When pyrite-type SiN2 is calculated with r2SCAN meta-GGA, the mean Bader basin volume (Si) is 2.9 Å³ and the mean Bader basin volume (N) is 9.5 Å³.
When Hg2PaBr5 (I4/mmm) is calculated with r2SCAN+rVV10, the mean Bader basin volume (Hg) is 37.3 Å³, the mean Bader basin volume (Pa) is 19.7 Å³ and the mean Bader basin volume (Br) is 38.6 Å³.
When Ti2Ni3Sn2 (R3m) is calculated with r2SCAN meta-GGA, the mean Bader basin volume (Ti) is 10.7 Å³, the mean Bader basin volume (Ni) is 14.8 Å³ and the mean Bader basin volume (Sn) is 20.8 Å³.
We ran r2SCAN meta-GGA on TiAuGa (Immm) and found that its mean Bader basin volume (Ti) is 11.2 Å³, its mean Bader basin volume (Au) is 22.6 Å³ and its mean Bader basin volume (Ga) is 15.3 Å³.
When Y2NiGa (P4/mmm) is calculated with r2SCAN meta-GGA, the mean Bader basin volume (Y) is 16.4 Å³, the mean Bader basin volume (Ni) is 23.8 Å³ and the mean Bader basin volume (Ga) is 27.6 Å³.
We ran r2SCAN meta-GGA on Sc3SiN (Pm-3m) and found that its mean Bader basin volume (Sc) is 11.3 Å³, its mean Bader basin volume (Si) is 33.7 Å³ and its mean Bader basin volume (N) is 13.7 Å³.
When LaCuZn3 (P63/mmc) is calculated with r2SCAN meta-GGA, the mean Bader basin volume (La) is 22.7 Å³, the mean Bader basin volume (Cu) is 14.9 Å³ and the mean Bader basin volume (Zn) is 18.5 Å³.
When C8H4N2O2 (P21/c) is calculated with r2SCAN+rVV10, the mean Bader basin volume (C) is 8.9 Å³, the mean Bader basin volume (H) is 5.8 Å³, the mean Bader basin volume (O) is 13.8 Å³ and the mean Bader basin volume (N) is 16.8 Å³.
When LiSbOS (Pca21) is calculated with r2SCAN+rVV10, the mean Bader basin volume (Li) is 3.4 Å³, the mean Bader basin volume (Sb) is 24.1 Å³, the mean Bader basin volume (O) is 18.1 Å³ and the mean Bader basin volume (S) is 28.6 Å³.
When Zr3GeCN (P-3m1) is calculated with r2SCAN meta-GGA, the mean Bader basin volume (Zr) is 12.9 Å³, the mean Bader basin volume (Ge) is 23.9 Å³, the mean Bader basin volume (C) is 14.3 Å³ and the mean Bader basin volume (N) is 12.9 Å³.
We ran r2SCAN meta-GGA on Li5OsO6 (C2/m) and found that its mean Bader basin volume (Li) is 2.8 Å³, its mean Bader basin volume (Os) is 9.2 Å³ and its mean Bader basin volume (O) is 13.2 Å³.
We ran r2SCAN+rVV10 on Cu2HgGeTe2Se2 (C2) and found that its mean Bader basin volume (Cu) is 16.0 Å³, its mean Bader basin volume (Hg) is 27.3 Å³, its mean Bader basin volume (Ge) is 19.0 Å³, its mean Bader basin volume (Te) is 34.3 Å³ and its mean Bader basin volume (Se) is 28.3 Å³.
When Ba4BiOTe (Cmcm) is calculated with r2SCAN+rVV10, the mean Bader basin volume (Ba) is 30.5 Å³, the mean Bader basin volume (Bi) is 59.4 Å³, the mean Bader basin volume (O) is 17.0 Å³ and the mean Bader basin volume (Te) is 55.4 Å³.
We ran r2SCAN+rVV10 on C20H8N2S4 (P21/c) and found that its mean Bader basin volume (C) is 10.1 Å³, its mean Bader basin volume (H) is 6.6 Å³, its mean Bader basin volume (N) is 15.9 Å³ and its mean Bader basin volume (S) is 25.5 Å³.
When Pt(NH3)2Cl2 (P4/mnc) is calculated with r2SCAN+rVV10, the mean Bader basin volume (Pt) is 18.1 Å³, the mean Bader basin volume (N) is 12.7 Å³, the mean Bader basin volume (H) is 3.6 Å³ and the mean Bader basin volume (Cl) is 29.9 Å³.
We ran r2SCAN+U+rVV10 on NaMnSn2Cl8 (P2/m) and found that its mean Bader basin volume (Na) is 9.2 Å³, its mean Bader basin volume (Mn) is 11.1 Å³, its mean Bader basin volume (Sn) is 19.6 Å³ and its mean Bader basin volume (Cl) is 31.5 Å³.